Simulation summary

FeSi4As4 in No. 1 was studied in r2SCAN, where its mean electron effective mass equals 0.61 electron masses. LiAmTi2O6 in Pmc21 was studied in r2SCAN, where its formation energy equals -3.20 eV per atom.